formula & symmetry & functional & net magnetic moment μ [μ_B/atom] \\
\hline
SnI2F2 & #139 & r²SCAN+rVV10 & 0.00 \\
potassium titanium sulfide KTiS2 & #166 & r²SCAN & 0.00 \\